monoclinic Sr₃CuRhO₆ [C2/c] by r²SCAN => gap slope with pressure -0.8 meV/GPa, computed gap slope with log volume 0.08 eV, computed least direct gap slope with log volume 0.35 eV, log moment slope with log volume 0.42, hydrostatic bulk modulus 109 GPa
hexagonal Sr₃Te₂O₉ [P6₃/mmc] by r²SCAN => gap slope with pressure 35.8 meV/GPa, computed gap slope with log volume -2.87 eV, computed least direct gap slope with log volume -2.87 eV, hydrostatic bulk modulus 80.3 GPa
C22H20Mn2N4O12P2 [P-1] by r2SCAN+rVV10 => gap slope with pressure -124 meV/GPa, computed gap slope with log volume 2.53 eV, computed least direct gap slope with log volume 2.60 eV, log moment slope with log volume -0.01, hydrostatic bulk modulus 20.4 GPa
rhombohedral Bi₂SnSe₄ [R3̄m] by r2SCAN+rVV10 => gap slope with pressure -142 meV/GPa, computed gap slope with log volume 4.94 eV, computed least direct gap slope with log volume 4.94 eV, hydrostatic bulk modulus 34.9 GPa